1. adsorbate-free (100) surface of Si0.5Ge0.5 with p(2×2)-ordered tilted dimers, surface Si atom (bonded to Si and 2 Ge, and to N of the adsorbate; 0.5 Å below the adsorbate-free surface's top heavy atom) beside intact adsorbed trisilylamine, coverage 0.82 per nm²: r2SCAN+rVV10 (remark: one random arrangement of the alloy; at best metastable, as a reacted form is lower) interatomic distance between bonded Si atoms 2.39 Å, smallest bonded Si–Ge distance 2.44 Å, largest bond length d(Si–Ge) 2.51 Å, d(Si–N_ads) 1.97 Å